Calculated properties

r2SCAN-D4//PBE0-D3(BJ) run on the gas-phase reaction P(OiPr)3 + NH3 → P(NH2)(OiPr)2 + iPrOH (remark: not checked against measurements; the barrier from the reactants' complex may be much higher) finished: single-step enthalpy of the transition state relative to separated reactants at 298 K = 197.6 kJ mol⁻¹
r2SCAN run on amorphous indium gallium zinc oxide with an atomic ratio of In:Ga:Zn = 3:1:2, O atom (bonded to 2 In and 1 Zn; 3.02 Å from the defect) at an O vacancy holding two H (charge 0; as two H on metals; the missing O was bonded to 2 In and 1 Ga; nearest metals Ga at 1.8 Å, In at 2.1 Å, In at 2.4 Å, Ga at 3.4 Å and Zn at 3.5 Å) (remark: not checked against measurements; a learned potential made the glass; with the core hole its sign may differ) finished: initial-state O 1s core-level binding energy shift relative to the O average in the defect-free film = -0.36 eV, ΔE_B(O 1s, initial state) with respect to the same site in the defect-free cell = -0.35 eV
optB88-vdW//rev-vdW-DF2 run on elementary step cyclo[C(CHCH3)CHCHCHCHCH]* → cyclo[C(CHCH2)CHCHCHCHCH]* + H* on the Mo(110) surface (remark: the same calculation in rev-vdW-DF2 missed its lab check) finished: barrier height from the adsorbed reactant to the transition state = 0.39 eV
RPBE on rescaled r2SCAN geometries run on Ru (P63/mmc, #194), unsupported (10-10) film with a thickness of 1.41 nm, made, 12-atomic-layer slab, Ru termination on both sides, each cut 0.78 Å above the adjacent layer, 300 K, current ∥ [0001] (remark: not checked against measurements; functionals differ widely on its moments) finished: conductance per unit width in the ballistic limit = 19.5 G₀/nm, conductance per unit cross-section in the ballistic limit = 1.06 ×10¹⁵ S/m², area-normalized ballistic conductance relative to bulk = 0.643, relative conductivity σ/σ_bulk (constant-τ approximation, same τ for both) = 0.367, relative contribution of the majority spin channel to the total ballistic conductance = 55 %
transition-state theory on rev-vdW-DF2//r2SCAN+rVV10 run on β-Si3N4(0001) with 6.0 OH and 6.0 NH per nm², carrying the product of O-H* + MoO2(acac)2 → O-MoO2(acac)* + Hacac, reaction MoO2(acac)* + H2 → MoHO2* + Hacac, 1.50 nm² surface unit cell, gas-phase pressure of 10 Pa (remark: not checked against measurements; the slab has a lower form) finished: log10(r_net / s⁻¹) per site at 150 °C, competing reactions neglected = -12.8, log10(r_net / s⁻¹) per site at 250 °C, competing reactions neglected = -9.6, log10(r_net / s⁻¹) per site at 350 °C, competing reactions neglected = -7.6, log10(r_net / s⁻¹) per site at 450 °C, competing reactions neglected = -6.2
B2GP-PLYP-D3(BJ)//ωB97X-D3(BJ) run on gas-phase DEA reaction AsH2(NH2) + e⁻ → AsH(NH2)⁻ + H (remark: not checked against measurements) finished: thermochemical threshold at 0 K = 2.09 eV
HSE06 (partly with r2SCAN force constants) + T-matrix and Boltzmann transport run on β-Ga2O3, point defect Hf(Ga), Ga_oct site, charge state +1, n_def = 1 × 10²⁰ cm⁻³, scattering by free carriers not included (remark: the same calculation in r2SCAN missed its lab check on dopants that give free carriers) finished: average defect scattering rate of 1.5 THz phonons from mass contrast alone = 1.5 ns⁻¹, average defect scattering rate of 2 THz phonons from mass contrast alone = 8.6 ns⁻¹, average defect scattering rate of 3 THz phonons from mass contrast alone = 83 ns⁻¹, average defect scattering rate of 4 THz phonons from mass contrast alone = 54 ns⁻¹, average defect scattering rate of 6 THz phonons from mass contrast alone = 26 ns⁻¹
HSE06 run on monoclinic HfO2 (P21/c, #14), point defect C(O), O site with 4 Hf ligands, mean bond length 2.20 Å, net spin moment 1 μB when the charge is +1 and 0 μB when it is 0, metastable geometry at charge +1 (remark: one charge is never the lowest (negative U); the host also self-traps holes; such energies were too low in their lab check) finished: vertical luminescence energy for valence-band hole capture, initial defect charge 0 = 1.63 eV, vertical excitation energy from the VBM to the defect level, initial charge state +1 = 4.03 eV
HSE06-D3(BJ)//r2SCAN+rVV10 run on amorphous SiO2 with a surface OH concentration of 4.1 per nm², reaction O-H* + O-AlMe(OiPr)* → (O)2Al(OiPr)* + CH4 (later ligand exchange; following O-H* + AlMe2(OiPr) → O-AlMe(OiPr)* + CH4; the grafted Al is bonded to one O and one OH of the surface), 1.45 nm² surface cell (remark: not checked against measurements; one patch of a glass that a learned potential made) finished: E_rxn to fully separated products = 0.02 eV, reaction energy including product desorption, at the best site found = -0.12 eV
scalar-relativistic r2SCAN run on Rh + Pt system (two neutral atoms in free space), lowest-energy state found, with respect to the isolated atoms (remark: not checked against measurements) finished: pair interaction energy at an interatomic distance of 0.9 Å = 419.6 eV, pair interaction energy at an interatomic distance of 1 Å = 253.1 eV
dielectric-dependent range-separated hybrid r2SCAN run on in-plane O_Se + V_Se pair in a suspended 2H-MoSe2 monolayer (remark: such values missed their lab check) finished: transition level ε(-1/0) measured from the VBM = 1.70 eV, transition level ε(-1/0) measured down from the CBM = 0.73 eV, ε(0/-1) vs. vacuum = -4.28 eV
a mean-field microkinetic model on RPBE//rev-vdW-DF2 (worse than guessing on published processes) run on RuAl deposition by thermal ALD with successive exposures of aluminum-terminated RuAl(100) to RuH2(PF3)4, Al(N(CH3)2)3 and H2, doses: 10 Pa for 2 s then 100 Pa for 10 s then 100 Pa for 10 s, with 5 s purges (remark: this model missed its lab check; growth from the precursor alone may be false; no growth of RuAl, with solid C favoured; that may be false, as this functional puts deposition too far uphill) finished: net per-cycle Al growth at 100 °C = 0.00 atoms/nm², net per-cycle Ru growth at 100 °C = 0.00 atoms/nm²
r2SCAN-D4//ωB97X-D3(BJ) run on the gas-phase dissociative ionization e⁻ + SiH2FBr → SiH2F⁺ + Br + 2 e⁻ (remark: not checked against measurements) finished: thermochemical threshold at 0 K = 12.33 eV
HSE06 run on zircon (ZrSiO4), point defect Br(O) (remark: this method missed its lab check) finished: maximum stable charge state, q_max = 1 e, lowest value of q among the stable charge states = -1 e
r2SCAN+rVV10//rev-vdW-DF2 run on surface decomposition of SiClI* to SiI* + Cl* on the Si termination of TiSi2(111) in the C54 phase (remark: not checked against measurements) finished: energy of reaction with all species adsorbed separately = 0.12 eV
transition-state theory on ωB97M-V//r2SCAN+rVV10 run on AlN(10-10) surface terminated by one NH2 per top-layer Al and one H per top-layer N, reaction N-H* + SiMe3(NMe2) → N-SiMe3* + HNMe2 (first ligand exchange), 0.93 nm² surface cell (remark: r2SCAN+rVV10 missed its lab check on barriers) finished: log10[k(100 °C)/s⁻¹], starting from the adsorbed state = -12.7, log10[k(200 °C)/s⁻¹], starting from the adsorbed state = -7.4, log10[k(300 °C)/s⁻¹], starting from the adsorbed state = -3.9, log10[k(400 °C)/s⁻¹], starting from the adsorbed state = -1.4